Computed values

| Compound | Symmetry | System | Theory | Remark | Result |
|---|---|---|---|---|---|
| AgIr2As2Cl | I4/mmm, No. 139 | - | r²SCAN | - | atomic volume 21.4 Å³ per atom |
| Li7Mg8Zn18Ga7O40 | P1 | - | r²SCAN | - | mass per unit volume 4.61 g cm⁻³; decomposition energy (negative if stable) 32 meV atom⁻¹; cohesive energy 4.36 eV/atom |
| PrNi9In2 | P4/mbm | - | r²SCAN | 4f moments left out | maximum local magnetic moment 0.62 μB; Js 0.00 T; absolute spin polarisation at the Fermi level 0.00 %; energy of the lowest non-ferromagnetic order relative to the ferromagnetic state -8 meV per magnetic atom |
| Zr5BSb3 | P6_3/mcm, No. 193 | point defect H_i | r²SCAN | - | binding energy Eb of one inserted H atom -0.34 eV; effective volume of one added hydrogen atom 2.6 Å³; ΔM_tot of the cell on adding one H atom 0.00 μB |